Simulation summary

With MACE-MPA-0 (machine-learned potential), we obtain for a (110) slab of B2 RuTi (Pm-3m, #221) (6.5 Å film) a surface energy σ of 2.44 J m-2.